Simulation summary

MoF3 (P4/mmm) was studied in DFT-r2SCAN, where its formation energy per atom equals -2.6 eV/atom.

La2LuO4Cl (P4/mmm) was studied in r2SCANh, where its calculated direct band gap equals 4.23 eV, its calculated density equals 6.41 g cm⁻³ and its energy relative to competing phases equals 177 meV per atom.

Cs8Co2S5Br3 (Cm) was studied in r2SCAN+rVV10, where its calculated band gap equals 0.7 eV.

CaSO4 (I41/amd) was studied in an optimally tuned hybrid (PBE-based), where its calculated lowest direct band gap minus fundamental band gap from the optimally tuned hybrid equals 0.00 eV, its tuned SR EXX fraction equals 41.3 % and its WF spread Ω for the orbital used to tune the hybrid equals 3.00 Å².